According to PBEsol, cubic TaSi (001) (space group P2_13) (7.5 Å film) has a surface energy per unit area of 2.45 J m⁻².
At the PBEsol level, Li substituting for Pd (site 2 of 2) in D022 NbPd3 (space group I4/mmm) (1 in 27) shows a density of states within about 0.4 eV of the Fermi energy of 0.503 states/eV per atom.
At the LDA level, antimony at the bismuth position (site 1 of 2) in orthorhombic Ca2Bi2O7 (space group Imma) (1 in 8) (remark: doubtful: it includes the strain energy of another functional's geometry) shows an energy of substitution of -2.22 eV.
According to r2SCAN+rVV10, Co substituting for Ga in InGaZnO4 (space group R3m) (1 in 4) has a total spin moment per cell of 2 μB and a highest spin magnetic moment among all atomic sites of 1.755 μB.
At the PBEsol level, trigonal WMoCrC3 (11-20) (space group P3m1) (4.3 Å film) shows a density of states within about 0.2 eV of the Fermi energy of 0.778 states/eV per atom.
At the HSE06+D3(BJ) level, Cl substituting for Te in Nb2Se3Te (space group P-6m2) (1 in 6) (remark: doubtful: it includes the strain energy of another functional's geometry) shows an energy of substitution of -1.46 eV.
At the PBEsol level, the neutral silver vacancy in monoclinic CsAgAu2Se2 (space group C2/m) (36-atom cell, from the pure elements) shows a formation energy of 0.89 eV.
At the r2SCAN+D3(BJ)-ATM level, tetragonal Fr2MoOCl5 (100) (space group I4mm) (10.9 Å film) shows a highest spin magnetic moment among all atomic sites of 0.466 μB.